First-principles data

[HISS] N vacancy with 2 F atoms added near the interface between Al2O3 and Al0.25Ga0.75N(0001), 1.5 Å from the Al2O3/Ga-face Al0.25Ga0.75N(0001) interface (interface 1), on the Al0.25Ga0.75N side (remark: one site in one model; the defect moves or rebonds away from this site; includes a wider rearrangement of the stack; not checked against measurements): defect passivation energy with a reservoir of F2 molecules and a mid-gap Fermi level in Al0.25Ga0.75N (negative for an exothermic reaction) = -7.44 eV, passivation reaction energy (negative if exothermic) from 2 HF, releasing H2 (Fermi level at mid-gap of Al0.25Ga0.75N) = -1.36 eV